Simulation summary

At the ωB97M-V//r²SCAN+rVV10 with a CCSD(T) cluster correction level, the etch step (*C)3Si(OH) + HF(g) + HF(g) → (*C)3SiF + HF(g) + H2O(g) (HF replacing OH, with a second HF as the proton's relay) on 4H-SiC(0001), with one OH on each top Si atom (0.98 nm² cell) (remark: r2SCAN+rVV10 missed its lab check on barriers; on the hexagonally stacked one of this polytype's two terraces) shows an activation barrier (from the adsorbed state) of 2.15 eV, a transition-state energy (relative to the separated reactants) of 1.22 eV and a reverse barrier (from the adsorbed products) of 2.25 eV.
At the RPBE on rescaled PBEsol geometries level, a free-standing 1.11 nm thick (110) film of Pt (space group Fm-3m) (8 atomic layers) shows a density of states at the Fermi level of 2.39 states/(eV atom).